Crystal & Theory & Result \\
\hline
MoxW1−xTe2 (x = 0.75)/MoSeS vdW heterojunction & HSE06 with r²SCAN's spin-orbit shift & calculated energy gap of MoSeS 1.938 eV; calculated energy gap of Mo0.75W0.25Te2 1.328 eV \\
NaInSe2(01-12) on BaCu2S2(101) & r²SCAN+rVV10 with HSE06 band edges & valence band lineup (NaInSe2 measured from BaCu2S2) -1.29 eV; conduction band lineup (NaInSe2 measured from BaCu2S2) -1.54 eV \\